Computed values

Compound & Symmetry & Functional & Result \\
\hline
monoclinic ScHf2Te4 & C2/m & r2SCAN+rVV10 & imaginary part of the dielectric constant due to interband transitions at 0.5 eV 26; imaginary part of the dielectric constant due to interband transitions at 0.75 eV 13; imaginary part of the dielectric constant due to interband transitions at 1 eV 13; imaginary part of the dielectric constant due to interband transitions at 1.25 eV 11; imaginary part of the dielectric constant due to interband transitions at 1.5 eV 9.2; imaginary part of the dielectric constant due to interband transitions at 2 eV 5.6 \\
monoclinic RbTlAgI3 & P2_1/m & r2SCAN+rVV10 & V/N 42.2 A^3/atom \\
BaCaMg & P4/nmm & r2SCAN & nearest-neighbour bond length d(Ca–Mg) 3.50 angstrom; nearest-neighbour bond length d(Ba–Mg) 3.93 angstrom \\
tetragonal Y2ScGa2 & P4/mbm & r2SCAN & width of the hyperbolic region 0.00 eV; interband ε2 averaged over 800–2500 nm 38 \\
tetragonal Ag5InSn2 & I4/mmm & r2SCAN & G-modulus 13.6 GPa; elastic modulus (E) 38.5 GPa; Poisson ratio (ν) 0.42; crystallographic density Dx 9.31 g cm⁻³; bulk modulus −V(∂P/∂V) 79.1 GPa; elastic anisotropy index Aᵁ 0.91 \\
hexagonal RbCmS2 & P6_3/mmc & r2SCAN+rVV10 & density of states effective mass for electrons 1.0 m_e; 300 K effective density of conduction-band states NC 2.6e+19 per cm³; gap to the next-higher conduction band in the same spin channel 0.00 eV; mh* 1.0 m_e; valence band DOS mass 2.3 m_e; valence-band effective DOS at room temperature 8.9e+19 per cm³ \\
monoclinic Li2NbO2N & C2/c & r2SCAN & principal component of the electric field gradient at the niobium site -3.64 ×10²¹ V/m²; EFG asymmetry parameter η at the Nb site 0.87; Nb quadrupolar coupling constant CQ (absolute value) 28.2 MHz; highest-frequency Nb NQR line 4.40 MHz; principal component of the electric field gradient at the oxygen site -0.97 ×10²¹ V/m²; EFG asymmetry parameter η at the O site 0.39 \\
monoclinic SrAu2BiSb & P2_1/m & r2SCAN+rVV10 & Bader partial charge averaged over Sr sites 1.47 e; Bader partial charge averaged over Au sites -0.77 e; Bader partial charge averaged over Bi sites 0.04 e; Bader partial charge averaged over Sb sites 0.03 e \\
tetragonal Pd2US4 & I4_1/a & r2SCAN & electron band mass 11.00 m_e \\
orthorhombic K3AgO2 & Pnnm & r2SCAN & electron effective mass along b 0.81 m_e; electron effective mass along [100] 1.1 m_e; electron effective mass along [001] 1.1 m_e \\
orthorhombic KPdPaSe3 & Cmcm & HSE06 & theoretical min. direct gap 1.52 eV; theoretical E_gap with SO coupling 1.21 eV; theoretical Eg^dir (with SOC) 1.36 eV \\
Te2Se & Pnnm & r2SCAN shifted to the HSE06 gap + SOC & refractive index na at 589 nm 5.03; refractive index n along [010] at λ = 589 nm 4.01; RI at 589 nm (along c) 3.60 \\